DFT results

Compound & Symmetry & System & Method & Remark & Result \\
\hline
MgPtSn & P-62m, hexagonal & (10-10) surface plane, 10.7 Å film & r2SCAN meta-GGA & - & DOS within ~0.2 eV of E_F 0.368 states/eV per atom \\
V2MoCr & Fm-3m & (110) surface, 12.6 Å film & r2SCAN meta-GGA & - & work function 4.74 eV \\
TiTaC2 & P4mm, tetragonal & substitutional Pb on the Ta site (PbTa) (site 1 of 3), 1 in 12 & PET-OMat-S (machine-learned potential) & - & substitution energy E_sub 8.58 eV \\
ScMoO2 & R-3m, rhombohedral & - & DFT (PBEsol) & - & Debye temperature from elastic constants 554.2 K \\
GaAl3As3Sb & P3m1, trigonal & (11-20) surface plane, 6.1 Å film & DFT-LDA & - & electron affinity (EA) 4.59 eV \\
Cd2HgSSe2 & P3m1, trigonal & (11-20) surface plane, 4.3 Å film & r2SCAN meta-GGA & - & electron affinity (EA) 3.90 eV \\
BaAgSi & - & (11-20) film, about 11 Å thick (on the ordered crystal's own axes), with Au for the outermost Ag & DFT (PBEsol) & - & average nearest-neighbor distance 2.748 Å; geometric thickness (center to center of the outermost atoms) 8.822 Å; nearest-neighbour distance from a substitution site to the rest of the slab 2.393 Å \\
Ca3N2 & P-3m1, trigonal & (10-11) surface plane, 14.8 Å film & HSE06 hybrid DFT & - & valence band maximum below the vacuum level 2.82 eV \\
Pt2AgSe4 & P2/m, monoclinic & substitutional Br on the Se site (BrSe) (next to 1 Ag and 3 Pt), 1 in 16 & optB88-vdW & doubtful: it includes the strain energy of another functional's geometry & substitution energy E_sub 0.46 eV \\
MgHf2Ni2 & - & slab model of the (100) surface, about 7 Å thick (on the ordered crystal's own axes), with Zr for the outermost Hf & HISS & - & calculated band-gap energy 0.00 eV \\
Se3S & P1 & - & HSE03 & - & effective mass of electrons 0.69 m_e \\
TiTa2B4 & Immm, orthorhombic & substitutional W on the Ta site (WTa), 1 in 10 & HSE06 hybrid DFT & - & DOS within ~0.4 eV of E_F 0.175 states/eV per atom \\